DFT results

formula, symmetry, system, method, remark, mean electron effective mass [electron masses]
Al7P4Sb3, "R3, rhombohedral", -1% biaxial strain in the (11-20) plane, SG4, doubtful, 0.30
Cd2GeSiN4, "I-42m, tetragonal", +3% biaxial strain in the (001) plane, PBEsol, -, 0.11